Simulation summary

According to DFT-r2SCAN, an ordered alloy with Ir on 1 of 16 Ru sites in Ru (P63/mmc) (neutral Ru15Ir cell of symmetry P-6m2, in tension along [0001], other stresses relaxed) has a lateral strain in the [2-1-10] direction at 1% elongation of -0.2 %, a lateral strain in the [2-1-10] direction at 2.5% elongation of -0.5 %, a lateral strain in the [2-1-10] direction at 5% elongation of -1.0 %, a lateral strain in the [2-1-10] direction at 7.5% elongation of -1.3 %, a lateral strain in the [2-1-10] direction at 8.8% elongation of -1.5 % and a lateral strain in the [2-1-10] direction at 10% elongation of -1.7 %.